Calculations on BaBi2As [C2/m] with PBEsol+D3 yield a density of states within about 0.4 eV of the Fermi level of 0.299 states/eV per atom.